First-principles data

We ran CCSD(T)//ωB97X-D3(BJ) on gaseous CoI(CO)3 (name: tricarbonyliodocobalt) (remark: not checked against measurements; a ground state's spin is unsure; spin-contaminated; probably a little low, as the bonds to iodine come out too short) and found that its EA (vertical) is 1.60 eV.